Simulation summary

low-density a-InGaZnO₄ (ρ = 5.24 g/cm³), O atom (neighbours In at 2.07 Å (which has 5 O), In at 2.11 Å (5 O), In at 2.12 Å (6 O)), defect-free, quenched sample 1, 1 eV broadening, energy scale calibrated to ZnO's measured peak by r²SCAN with half a core hole (remark: such values missed their lab check; a learned potential made the glass) => O K-edge absorption threshold (taken at a cross-section of 0.25 Mb) 531.22 eV, E_centroid (O K-edge XAS, 528–548 eV) 538.49 eV, position of the 1st of 3 absorption peaks at the O K edge 532.8 eV, O K-edge absorption peak energy (2nd of 3 peaks) 538.8 eV, position of the 3rd of 3 oxygen K-edge X-ray absorption peaks 543.6 eV
wurtzite GaN (P6₃mc), vacancy–Si complex (VN–SiGa), net spin 1 μB at charge +3 and 0 μB at charge +2, in a metastable form at charge +3 by HSE06 + one-dimensional multiphonon theory (remark: one charge is never the lowest (negative U); the pair isn't bound at some charges; the repulsion is overstated; depends on where the coupling is taken; such values missed their lab check badly, and real capture can be far faster) => direct nonradiative multiphonon hole capture cross section at T = 300 K, initial charge state +2 5.3e-24 cm², direct nonradiative multiphonon hole capture cross section at T = 450 K, initial charge state +2 1.3e-22 cm², hole trapping coefficient at 300 K via direct multiphonon emission, trap charge state +2 prior to capture 5.3e-17 cm³/s, thermal activation energy of σp near 300 K, hole capture by the defect in charge state +2 0.23 eV
amorphous mixed oxide of indium, gallium and zinc in the atomic proportions 2:1:2, O atom (neighbours Ga at 1.80 Å (which has 4 O), Ga at 1.89 Å (3 O), Zn at 1.95 Å (5 O); 3.0 Å from the defect) at an O vacancy holding one H (charge -1; as H on metal; the missing O was bonded to 1 In, 1 Ga and 2 Zn; nearest metals Ga at 1.5 Å, In at 1.9 Å, Zn at 2.2 Å, In at 3.0 Å and In at 3.6 Å) by r2SCAN meta-GGA (remark: such values missed their lab check; a learned potential made the glass; metals trap two of the electrons, and in HSE06 such forms are almost never as stable as charge +1) => oxygen-17 quadrupolar coupling C_Q 4.92 MHz, quadrupole asymmetry parameter η 0.43
Si(OMe)4 adsorbed on bare Cu(111), coverage 1.14 per nm², intact by rev-vdW-DF2 => d_min(O_ads-Cu_surf) 2.36 Å
CH3C(C)CH2 adsorbed on Ir(111) by rev-vdW-DF2 (remark: this method missed its lab check) => formation energy referenced to gas-phase CH₄ and H₂ 2.65 eV
wurtzite Al0.75Sc0.25N with Ga on 50% of the cation sites, stress-free, one quasi-random Ga24Sc12Al12N48 cell by r²SCAN+rVV10 => average QTAIM atomic charge of Ga 1.65 e, average QTAIM atomic charge of Al 2.49 e, average QTAIM atomic charge of Sc 1.89 e, average QTAIM atomic charge of N -1.92 e
wurtzite AlN (P6₃mc), interstitial K (Kᵢ), in the lowest form on its migration path by r2SCAN meta-GGA (remark: depends on the cell's size; a rival form or path lies close; not checked against measurements) => relaxation volume of the defect with charge +1, electron chemical potential at the VBM 19.6 Å^3, charge-state +1 relaxation volume, Fermi level pinned to the conduction band edge 26.3 Å^3
3C-GaP, Cl-for-P substitution (ClP), in its lowest form at each charge by HSE06 hybrid DFT (remark: not checked against measurements) => transition level ε(2+/0) measured from the VBM 1.55 eV, ∂(ε(+2/0) − E_VBM)/∂P -26 meV/GPa, shift per unit pressure of the (+2/0) trap depth measured from the conduction band edge, EC − ET 5 meV/GPa
initially bare Ge(100), with buckled dimers (p(2×2)), after adsorbing 12.5 O per nm², 1.28 nm² cell by r²SCAN+rVV10 (remark: a rebuilt layer, which a real surface needn't reach; this method missed its lab check on level shifts) => shift of the vacuum level from the unmodified surface, relative to the potential deep in the slab 0.16 eV
organosilicate glass (SiCOH) with one methyl group to each Si (modelled as Si22C22O33H66), reaction Si-O + H2 → Si-H + H-O of one molecule with one Si-O bond, at one 1.63 Å bond picked as typical, with the attacked Si bonded to 3 O and 1 C, and the leaving O to 2 Si at an angle of 148° to the bond by r²SCAN+rVV10 (remark: not checked against measurements; the glass is a bond-switching model) => reactant complex energy with respect to the isolated molecule and the empty glass 0.02 eV
iron–platinum neutral-atom pair in isolation, lowest electronic state found, relative to the separate atoms by scalar-relativistic MP2 (remark: not checked against measurements; lacks spin-orbit coupling, which matters here) => interaction potential at an internuclear distance of 1 Å 145.1 eV, interaction potential at an internuclear distance of 1.1 Å 87.20 eV, interaction potential at an internuclear distance of 1.2 Å 52.14 eV, interaction potential at an internuclear distance of 1.3 Å 31.16 eV, interaction potential at an internuclear distance of 1.5 Å 10.29 eV
3-atom Rh cluster on chlorinated monoclinic HfO2(-111), with 2.3 terminal Cl and 6.9 bridging Cl per nm², lowest form found, including any reaction with the surface by rev-vdW-DF2 (remark: the same calculation in r2SCAN+rVV10 missed its lab check; an atom lies within the surface; it reacts with the surface, and a lower structure may well be missing) => per-atom energy with the bulk metal as zero 1.67 eV, E_bind per atom, free-atom reference (positive = stable) 4.44 eV
additional Cu atom in organosilicate glass (SiCOH) containing one CH3 group for every three Si, charge 0, mean over cells by r2SCAN meta-GGA (remark: the glass is a bond-switching model) => QTAIM charge of Cu at the transition state of migration 0.16 e, total magnetisation at the diffusion saddle point 1 μ_B, NN distance of Cu (migration transition state, TS) 1.86 Å, glass strain energy at the top of the migration barrier 0.75 eV
hydrogen–tungsten neutral-atom pair in isolation, lowest electronic state found, relative to the separate atoms by scalar-relativistic MP2 (remark: not checked against measurements) => interaction potential at an internuclear distance of 0.07 Å 8085.9 eV, interaction potential at an internuclear distance of 0.1 Å 4607.5 eV, interaction potential at an internuclear distance of 0.125 Å 3158.0 eV, interaction potential at an internuclear distance of 0.15 Å 2265.5 eV, interaction potential at an internuclear distance of 0.2 Å 1261.3 eV, interaction potential at an internuclear distance of 0.25 Å 763.2 eV
nickel–antimony neutral-atom pair in isolation, lowest electronic state found by scalar-relativistic r²SCAN => E(HOMO) at a distance of 0.3 Å -2.43 eV, E(HOMO) at a distance of 0.35 Å -4.67 eV, E(HOMO) at a distance of 0.4 Å -4.71 eV, E(HOMO) at a distance of 0.45 Å -7.21 eV, E(HOMO) at a distance of 0.5 Å -5.87 eV, E(HOMO) at a distance of 0.6 Å -5.34 eV
hexagonal Ti (P6₃/mmc), S interstitial at a prismatic ⟨a⟩ edge dislocation, Burgers vector 1/3⟨11-20⟩, line along [0001], glide plane (1-100), one defect per 9.2 Å of line by GGA-PBEsol => nearest-neighbor distance of S at the dislocation core 2.35 Å, Löwdin charge on S at the dislocation core -0.14 e, separation between the most favourable binding site and the centre of the dislocation core 1.8 Å, excess Voronoi volume of the lowest-energy site, evaluated in the undecorated dislocation core 3.4 %
cubic Mo (Im3̄m), random distribution of interstitial oxygen, 3.0 per 100 lattice sites by GGA-PBEsol => density of states at the Fermi level 0.64 states/(eV atom)
gaseous ZnMe(OMe), name: methoxo(methyl)zinc by ωB97M-V//ωB97X-D3(BJ) => energy of the optimised cation relative to the vertically ionised molecule -0.33 eV
gas-phase dissociative ionization e⁻ + GeMe3(NSi2H6) → GeMe3 + NSi2H6⁺ (rearranged) + 2 e⁻ by B2GP-PLYP-D3(BJ)//ωB97X-D3(BJ) (remark: not checked against measurements) => minimum energy thermochemically required for the reaction at 0 K 9.99 eV
amorphous In-Ga-Zn oxide (In:Ga:Zn = 1:2:1), In atom (neighbours O at 2.03, 2.12, 2.19 and 2.20 Å; nearest metal Ga at 3.16 Å; 3.3 Å from the defect) with the most spin in its sphere at an O vacancy holding one H (charge 0; as H on metal; the missing O was bonded to 1 In and 2 Ga; nearest metals Ga at 1.9 Å, In at 2.1 Å, Ga at 2.6 Å, Zn at 2.7 Å and In at 3.3 Å) by r2SCAN meta-GGA (remark: not checked against measurements; a learned potential made the glass; this method's Ga and In couplings were 30 to 70% too small in two measured radicals; the isotropic part lacks core polarization; this form is never the stable one in HSE06) => Fermi contact term for ¹¹⁵In 2213 MHz, weakest principal hyperfine coupling to the indium-115 nucleus 2124 MHz, middle eigenvalue of the In-115 hyperfine matrix (ordered by magnitude) 2126 MHz, ¹¹⁵In HFCC (largest-magnitude principal component) 2389 MHz
hexagonal tungsten carbide WC (P6̄m2), interstitial O (Oᵢ), under 1 bar each of H2O and H2, if no compound forms by PBEsol on rescaled r²SCAN geometries (remark: not checked against measurements) => base-10 logarithm of the solid solubility of oxygen at 100 °C in atoms per matrix atom -64.7, base-10 logarithm of the solid solubility of oxygen at 400 °C in atoms per matrix atom -37.2, base-10 logarithm of the solid solubility of oxygen at 800 °C in atoms per matrix atom -24.3
9R Li (R3̄m) by RPBE + Boltzmann transport => a-axis electron mean free path at 295 K, ρλ/ρph 10.2 nm, EMFP at 295 K, ∥ c (ρλ product / phonon-limited resistivity) 10.6 nm, current-weighted electron MFP along a at 295 K 10.9 nm, λe along c (current-weighted, T = 295 K) 11.3 nm
MoOBr adsorbed on the silicon-terminated (112) face of tetragonal MoSi₂ already covered with 12.1 oxygen atoms per square nanometer, 1.24 nm² cell by rev-vdW-DF2 (remark: this method missed its lab check on clean surfaces; the surface itself rearranges; the layer rearranges into a higher form than its reference, and a lower one may exist; the layer has a lower arrangement that the search missed; may include a further rebuilding of the surface) => adsorption energy E_ads (negative = bound) -4.01 eV, adsorption energy relative to that on the clean surface (positive = destabilized) 1.77 eV
conversion of star-type C4* to CCC* by loss of C* on the (111) face of Rh, star-C4: three bare carbon atoms around a fourth by r²SCAN+rVV10//rev-vdW-DF2 (remark: the same calculation in rev-vdW-DF2 missed its lab check; the slab's lower magnetic state isn't used) => ETS − EIS, with the adsorbed reactant as initial state 0.63 eV
thermal ALD of RhAl on Al/Rh-terminated RhAl(110) from Rh(CH2CHCH2)3, then AlCl3, then H2, doses: 10 Pa for 2 s then 100 Pa for 10 s then 100 Pa for 10 s, with 5 s purges by a mean-field microkinetic model on optB88-vdW//rev-vdW-DF2 (worse than guessing on published processes) (remark: this model missed its lab check; the model has no sink for the precursor's carbon, so any that stays limits growth; self-limited growth, off the film's composition) => net number of Al atoms deposited per unit area per cycle at 200 °C 0.19 atoms/nm², net number of Rh atoms deposited per unit area per cycle at 200 °C 1.5 atoms/nm²
otherwise H-terminated Si(001)-2×1, band of the antisymmetric Si-H stretch of SiH2 bonded to Cl and Si (one mode per cell) at the reacting site after the step SiH2Cl2(g) → SiH2Cl* + Cl* (at the two atoms of one dimer (bare Si and bare Si)), 2.4 nm² cell by GGA-PBEsol (remark: the product may have lower forms) => harmonic frequency 2149 1/cm
non-crystalline Si₃N₄ with 4.3 surface NH₂ and 4.3 surface NH per square nanometer, reaction [C5H7O2]* + Mo(NtBu)2(NMe2)2 → NMe2* + [C5H7O2]Mo(NtBu)2(NMe2) (Mo(NtBu)2(NMe2)2 = bis(tert-butylimido)bis(dimethylamido)molybdenum) at a full inhibitor layer of acetylacetone (enol) (bound by Hacac + NH2* → C5H7O2* + NH3; 3.4 per nm²), less one molecule per cell,, 1.16 nm² cell by HSE06-D3(BJ)//r²SCAN+rVV10 (remark: not checked against measurements; crowded by its periodic images; from a constrained structure, not a true saddle; its edge-sharing tetrahedra may be unusually reactive; one patch of a glass that a learned potential made; the slab has a lower form) => activation energy from the adsorbed state 4.80 eV
cubic Al (Fm3̄m), vacancy-mediated jump of one Ir solute atom into an adjacent vacant Al site, 2.83 Å jump with fractional vector 0, 0.5, 0.5 by PBEsol + a wind-force scattering model (remark: the same calculation in r2SCAN missed its lab check) => electron-wind parameter K = ρZ_wind for I ∥ jump vector, counted negative when the wind drives the atom along the electron flow -675 micro-ohm cm
CSZr₂ MAX phase, r2SCAN structure by r²SCAN + SOC + Boltzmann transport with a constant mean free path (remark: the same calculation in r2SCAN missed its lab check; so anisotropic that a polycrystal's value can lie far from the mean) => normal Hall coefficient at 295 K (low field along a, negative for n-type conduction) -25.5 ×10⁻¹⁰ m³/C, ordinary Hall coefficient R0 in the low-field limit (T = 295 K, H ∥ c, negative for electrons) -8.51 ×10⁻¹⁰ m³/C, directionally averaged low-field Hall coefficient R0 at T = 295 K -19.8 ×10⁻¹⁰ m³/C
rutile TiO2 (P42/mnm), vacancy of O next to a vacancy of Ti, charge -1, spin 1/2, about C1 symmetry, nucleus: O with 3 Ti at 1.89 to 2.07 Å, 2.84 Å from the atom with the most spin by DD-PBE0 on HSE06 geometries (remark: this charge is never the stable one) => isotropic ¹⁷O hyperfine constant A_iso -3.15 MHz, anisotropic part b of the ¹⁷O hyperfine interaction (A∥ = a_iso + 2b) -4.10 MHz, CQ(¹⁷O) 1.55 MHz, Voronoi spin population of the atom 0.023 electrons
bare MgO(100), etch step *MgF + HF(g) → *MgF-F + H (on 1 O) (HF splitting its H-F bond; once the site has reacted with 1 HF), 1.41 nm² cell by r²SCAN+rVV10 (remark: not checked against measurements; other bonds change too; the product isn't quite the equation's) => E(product) − E(separated reactants) -1.08 eV
gaseous CH3N(CH2)NH2 by ωB97M-V//ωB97X-D3(BJ) (remark: not checked against measurements) => adiabatic electron affinity EA_ad (anion fragments into a weakly bound complex) 1.12 eV